compound  symmetry  theory  result
CaAgAu₃  #63  DFT-r2SCAN  field gradient Vzz (Ca) 3.23 ×10²¹ V/m²; field gradient's asymmetry (Ca) 0.15; quadrupole coupling size (Ca) 3.19 MHz; highest NQR line (Ca) 0.682 MHz; field gradient Vzz (Ag) 11.3 ×10²¹ V/m²; field gradient's asymmetry (Ag) 0.41
ZnIn₂SnCl₆  #1  r2SCAN+rVV10  field gradient Vzz (Zn) 2.75 ×10²¹ V/m²; field gradient's asymmetry (Zn) 0.55; quadrupole coupling size (Zn) 8.12 MHz; highest NQR line (Zn) 2.32 MHz; field gradient Vzz (Sn) -18.2 ×10²¹ V/m²; field gradient's asymmetry (Sn) 0.32